Calculated properties

intermetallic HfZrSn (P31m), substitutional sodium impurity at the hafnium site, substituted fraction x = 1/9 / PET-OMat-S (machine-learned potential) / energy of substitution 1.3 eV
intermetallic Ba$_{3}$AuAg$_{3}$ (C2/m) / rMS-RPBEl / electronic DOS in a window of about ±0.4 eV centered on the Fermi energy 0.597 states/eV per atom
lead tin selenide Pb$_{5}$Sn$_{2}$Se$_{7}$ (C2/m), (001) facet, thickness t = 9.5 Å / GGA-PBEsol / E$_{vac}$ − E$_{VBM}$ 4.6 eV
intermetallic Rh$_{7}$Pt (Fm$\bar{3}$m) / HSEsol / electronic DOS in a window of about ±0.4 eV centered on the Fermi energy 0.903 states/eV per atom
perovskite LaYO$_{3}$ / GGA-PBEsol / mean atomic volume 15 Å³ per atom
RbHS(11$\bar{2}$0) surface (R3m), thickness t = 15.5 Å / HSE12s / electron affinity 1.4 eV
titanium copper telluride Ti$_{6}$CuTe$_{2}$ (P$\bar{6}$2m), (10$\bar{1}$0) facet, thickness t = 18.3 Å / r2SCAN meta-GGA / electronic DOS in a window of about ±0.2 eV centered on the Fermi energy 1.110 states/eV per atom
intermetallic Pd$_{5}$Al$_{2}$(001) surface (C2/c), thickness t = 10.7 Å / HSE06 hybrid DFT (remark: doubtful: it includes the strain energy of another functional's geometry) / surface energy 1.6 J m-2
intermetallic Ta$_{2}$Ru(001) surface (I4/mmm), thickness t = 9.7 Å / r2SCAN meta-GGA / surface energy 3.9 J m-2
Si$_{3}$CGe$_{2}$(11$\bar{2}$0) surface (P3m1), thickness t = 3.6 Å / DFT-LDA / calculated band-gap energy 0.6 eV
intermetallic Zr$_{2}$PdGa(110) surface (P4/mmm), thickness t = 6.4 Å / GGA-PBEsol / electronic DOS in a window of about ±0.2 eV centered on the Fermi energy 0.859 states/eV per atom
intermetallic Ag$_{9}$Cu$_{3}$Sn$_{4}$ (Pm), neutral vacant silver site (site 2 of 9), 32-atom cell, chemical potentials of the pure elements / r2SCAN+D3(BJ)-ATM / formation energy E$_{f}$ 0.5 eV
SrCO$_{3}$(110) surface (Ama2), thickness t = 5.4 Å / HSE06 hybrid DFT / calculated minimum direct energy gap 5.103 eV
intermetallic Y$_{3}$ScAg$_{2}$ (P4/mmm) / r2SCAN meta-GGA / electronic DOS in a window of about ±0.2 eV centered on the Fermi energy 0.972 states/eV per atom
intermetallic BaPd$_{2}$Ga(100) surface (Pmmn), thickness t = 8.7 Å / SevenNet-l3i5 (machine-learned potential) / surface energy 0.6 J m-2
spinel MnO$_{2}$(001) surface, thickness t = 8.0 Å / N12-SX (remark: not the ground state) / total magnetic moment per atom 1.0 μB/atom
tantalum niobium carbide TaNbC (P3m1), substitutional vanadium impurity at the niobium site, 16.7% V-doped / MVS / electronic DOS in a window of about ±0.4 eV centered on the Fermi energy 0.290 states/eV per atom
intermetallic Cu$_{7}$Zn$_{2}$, (10$\bar{1}$0)-oriented film, thickness ≈ 12 Å, Ni substituted for the outermost Cu / r2SCAN meta-GGA / vacuum work function 4.7 eV
SrLiAgAlSe4 (C2) / GGA-PBEsol / mean atomic volume 24 Å³ per atom
intermetallic VCo$_{2}$ (C2/m) / r2SCAN meta-GGA (remark: doubtful) / lattice parameter a 4.405 Å / b-axis lattice constant 7.576 Å / c-axis lattice parameter 2.502 Å / mass per unit volume 8.159 g/cm^3 / average nearest-neighbor distance 2.494 Å / average nearest-neighbor distance around Co (CN = 12) 2.528 Å
Sn$_{4}$Ge$_{2}$STe$_{5}$ (P3m1), substitutional antimony impurity at the tellurium site (site 5 of 5), substituted fraction x = 1/20 / HSE06 hybrid DFT / energy of substitution 0.6 eV
La4SbAs2Te (P2/m), Br substituting for Te, 1 in 4 / GGA-PBEsol / electronic DOS in a window of about ±0.4 eV centered on the Fermi energy 0.347 states/eV per atom
intermetallic Li$_{6}$La$_{2}$Ag$_{7}$Au (Pm) / PET-MAD-S 1.6 (machine-learned potential) / Hill-averaged shear modulus G$_{H}$ 15.22 GPa / E$_{Hill}$ 41.25 GPa / highest zone-center phonon frequency of the computed cell 424.3 cm^-1 / formation energy referenced to the R$\bar{3}$m phases of Li$_{3}$LaAg$_{4}$ and Li$_{3}$LaAu$_{4}$ -13.06 meV per atom / ν$_{H}$ 0.355 / longitudinal wave velocity of the polycrystalline aggregate 3.146 km/s
intermetallic TaPt$_{2}$(001) surface (Cmcm), thickness t = 11.8 Å / HSE06 hybrid DFT / vacuum work function 5.0 eV
intermetallic ZrAgAl(10$\bar{1}$0) surface (P$\bar{6}$2m), thickness t = 17.6 Å / GGA-PBEsol / electronic DOS in a window of about ±0.2 eV centered on the Fermi energy 0.729 states/eV per atom
intermetallic TiMo$_{3}$ (Fm$\bar{3}$m) / r2SCAN meta-GGA / lattice parameter a 6.290 Å / mass per unit volume 8.959 g/cm^3 / average nearest-neighbor distance 2.724 Å / smallest interatomic separation 2.724 Å
scandium germanide ScGe$_{2}$ (C2/c), substitutional zirconium impurity at the scandium site, substituted fraction x = 1/10 / r2SCAN meta-GGA / energy of substitution -0.2 eV
intermetallic Fe$_{5}$Al$_{6}$ (C2/m), substitutional ruthenium impurity at the iron site (8-fold site), substituted fraction x = 1/15 / r2SCAN meta-GGA (remark: doubtful: it relaxed to a cell whose proportions differ from the given one's by over 8%) / energy of substitution -1.1 eV
intermetallic Pt$_{3}$CuAl$_{6}$ (P3m1), neutral copper-on-aluminum antisite defect (site 5 of 6), 40-atom cell, chemical potentials of the pure elements / PET-OMat-S (machine-learned potential) / formation energy E$_{f}$ 1.2 eV
hafnium zirconium sulfide Hf$_{4}$ZrS$_{10}$ (P$\bar{3}$m1) / r2SCAN+D3(BJ) / lattice parameter a 3.637 Å / c-axis lattice parameter 29.36 Å
molybdenum nitride MoN (P6$_{3}$/mmc) / HSE06 hybrid DFT / electronic DOS in a window of about ±0.4 eV centered on the Fermi energy 0.311 states/eV per atom
intermetallic NbMo$_{5}$Ir$_{2}$ (P$\bar{4}$m2), neutral vacant molybdenum site (site 2 of 2), 32-atom cell, chemical potentials of the pure elements / GGA-PBEsol / formation energy E$_{f}$ 1.9 eV